{"formula": "Y2Sc4Ge3O2", "sg": "I4/mmm", "xc": "r2SCAN", "imaginary dielectric function ε_2 (interband only) at 3 eV": 10, "imaginary dielectric function ε_2 (interband only) at 5 eV": 8.4}
{"formula": "TaIr2Zn", "sg": "Pmmm", "xc": "r2SCAN", "V/N [Å^3/atom]": 14.8}
{"formula": "Y8MnIn3", "sg": "P6_3mc", "xc": "r2SCAN", "NN Y–Mn separation [angstrom]": 2.94, "NN Y–In separation [angstrom]": 3.08}
{"formula": "SmRhSn", "sg": "P-62m", "xc": "r2SCAN", "V/N [Å^3/atom]": 21.7}
{"formula": "SrAu4In2Al", "sg": "R-3m", "xc": "r2SCAN", "V/N [Å^3/atom]": 22.0}
{"formula": "LiTlNbF6", "sg": "P-31c", "xc": "r2SCAN", "hull distance [meV/atom]": 42, "atomisation energy per atom [eV atom⁻¹]": 4.67, "volumetric mass density [g/cm^3]": 4.60, "SOC-corrected formation energy [eV atom⁻¹]": -2.944}
{"formula": "YAgO", "sg": "Cmce", "xc": "r2SCAN", "K_0 [GPa]": 79}
{"formula": "AuSn", "sg": "Fm-3m", "xc": "r2SCAN", "unscreened plasma frequency [eV]": 10.09, "rms band velocity at the Fermi level [×10⁵ m/s]": 14.4, "ρ_0λ product [×10⁻¹⁶ Ω m²]": 7.17}
{"formula": "CaPd5B2", "sg": "Immm", "xc": "r2SCAN", "unscreened plasma frequency [eV]": 4.27, "rms band velocity at the Fermi level [×10⁵ m/s]": 7.32, "ρ_0λ product [×10⁻¹⁶ Ω m²]": 20.3, "lowest plasma frequency ω_p [eV]": 3.54, "largest principal plasma frequency [eV]": 5.14, "electrical resistivity times electron mean free path (ρ·λ) for transport along the best axis [×10⁻¹⁶ Ω m²]": 15.2}
{"formula": "Sc2RhAg", "sg": "P4/mmm", "xc": "r2SCAN", "ε′(633 nm)": -2.9, "ε″(633 nm)": 7.1}
{"formula": "Cr2FeRhN", "sg": "Pmm2", "xc": "r2SCAN", "mean Bader basin volume V_Bader of Cr [Å3]": 10.0, "mean Bader basin volume V_Bader of Fe [Å3]": 10.4, "mean Bader basin volume V_Bader of Rh [Å3]": 19.6, "mean Bader basin volume V_Bader of N [Å3]": 8.9}
{"formula": "K3SrMg2Cl9", "sg": "P-3m1", "xc": "r2SCAN+rVV10", "valence-band separation E_v1 − E_v2 [eV]": 0.00}
{"formula": "UNi2P2", "sg": "I4/mmm", "xc": "r2SCAN", "reflectance at 450 nm [%]": 41, "reflectance at 550 nm [%]": 51, "reflectance at 633 nm [%]": 56, "reflectance at 650 nm [%]": 56}
{"formula": "La2Pd4ZnGa3", "sg": "P-4m2", "xc": "r2SCAN", "5d-projected local density of states at the Fermi level per eV per lanthanum atom": 1.04, "4f-projected local density of states at the Fermi level per eV per lanthanum atom": 0.11, "4d-projected local density of states at the Fermi level per eV per palladium atom": 0.25, "3d-projected local density of states at the Fermi level per eV per zinc atom": 0.012, "4s-projected local density of states at the Fermi level per eV per gallium atom": 0.050, "4p-projected local density of states at the Fermi level per eV per gallium atom": 0.79}
{"formula": "TiO2", "sg": "Pnma", "xc": "HSE06", "calculated band gap [eV]": 3.80, "experimental value": "TiO2 (anatase, I41/amd): band gap = 3.2 eV"}
{"formula": "CrPd8", "sg": "I4/mmm", "xc": "r2SCAN", "E_f [eV atom⁻¹]": -0.08}